First-principles data

Q: What does HSE06 hybrid DFT give for the F-vacancy pair (F(i)–Vac(Ge)) in Ge (at the measured lattice, charge -2, spin 1/2, about C1 symmetry, nucleus: Ge with 4 Ge at 2.46 to 2.54 Å, 5.61 Å from the atom with the most spin) (remark: probably depends on the cell's size; sensitive to the k-mesh; the isotropic part lacks core polarization)?
A: The isotropic ⁷³Ge hyperfine coupling a is -32.0 MHz and the axial ⁷³Ge hyperfine coupling b (A∥ = a + 2b) is -2.98 MHz.

Task: estimate the PBEsol on HSE06 geometries result for a Ge vacancy defect (VGe) in rutile GeO2 (charge -2, spin 1, about Ci symmetry, nucleus: Ge with 6 O at 1.74 to 1.96 Å, 1.9 Å from the atom with the most spin, mean of 2 alike) (remark: the isotropic part lacks core polarization).
Answer: isotropic ⁷³Ge hyperfine coupling a 6.04 MHz and axial ⁷³Ge hyperfine coupling b (A∥ = a + 2b) 0.11 MHz

Q: What does r2SCAN on HSE06 geometries give for the H interstitial (H(i)) in zinc-blende SiGe (an ordered alloy, charge 0, spin 1/2, about C3v symmetry, nucleus: Ge with 4 Si at 2.41 to 2.75 Å, with the most spin) (remark: this charge is never the stable one; probably depends on the cell's size; sensitive to the k-mesh; the isotropic part lacks core polarization)?
A: The isotropic ⁷³Ge hyperfine coupling a is -40.5 MHz and the axial ⁷³Ge hyperfine coupling b (A∥ = a + 2b) is -7.61 MHz.